At the r²SCAN level, Cu at the fcc Rh Σ9 (114)[1-10] symmetric tilt GB (solute on the Rh site 1.7 Å away from the interface plane, boundary area of 1.23 nm² per solute atom) (remark: this method missed its lab check) shows a segregation energy from a substitutional site in bulk Rh (negative if bound) of -0.25 eV.
At the RPBE level, Al at the Rh(111)/3C-SiC(111) coincidence interface with Si-terminated SiC (one solute per 0.75 nm² of interface, lattice-matched at 4:3 surface cells with a 30° twist, mismatch strain of 0.7% and 0.7% taken up by SiC) (remark: not checked against measurements; an idealized interface, with no sites tried inside the SiC) shows a segregation energy from a substitutional site in bulk Rh (negative if bound) (most stable site) of -0.07 eV.
At the r²SCAN level, Ti at the coincidence interface between Rh(111) and Ti-terminated TiN(111) (one solute per 1.00 nm² of interface, lattice-matched at 16:13 surface cells with a 13.9° twist, mismatch strain of -0.4% and -0.4% taken up by TiN) (remark: not checked against measurements; an idealized interface, with no sites tried inside the TiN) shows a segregation energy from a substitutional site in bulk Rh (negative if bound) (most stable site) of 0.18 eV.